v2-sregTM run on hexagonal Ti3Sn, Cd atom occupying a Sn lattice site, 1 in 6 finished: electronic DOS in a window of about ±0.4 eV centered on the Fermi energy = 1.163 states/eV per atom